DFT results

Crystal & Space group & Functional & Conduction-band effective mass [m_e] \\
\hline
Ba3SrSn2Te6 & Cm & DFT (r2SCAN) & 0.30 \\
BaSrTiS4 & P21/m & DFT (r2SCAN) & 1.32 \\